SiF₃-Si(SiH₃)₂GeH₃ as a SiGe cluster model, Si-Si bond oxidized by CH3CO3H(aq), 3 further explicit waters, etchant at 1 mol/L, multistep oxidation; ωB97M-V/SMD//B3LYP-D4 (remark: this method missed its lab check); gas-phase ΔEel part of the activation Gibbs energy at 25 °C: 26.2 kJ/mol; implicit solvation contribution to the free energy barrier at 25 °C: -44.5 kJ/mol; contribution of the zero-point energy change to the free energy of activation at 25 °C: 2.3 kJ/mol; thermal enthalpy term in the activation free energy at 25 °C: -0.3 kJ/mol; contribution of the entropy of activation to ΔG‡ at 25 °C (−TΔS‡): 59.1 kJ/mol
Sr/Hf co-substituted wurtzite GaN with cation-site fractions of 8.33% Sr and 8.33% Hf, stress-free, one quasi-random Ga40Sr4Hf4N48 cell, single domain; GGA-PBEsol (remark: the same calculation in r2SCAN+rVV10 missed its lab check); piezoelectric strain constant d33: 4.9 pm/V; piezoelectric strain constant d31: -2.3 pm/V; piezoelectric strain constant d15: -4.4 pm/V; clamped-film piezoelectric coefficient d33,f along c: 3.25 pm/V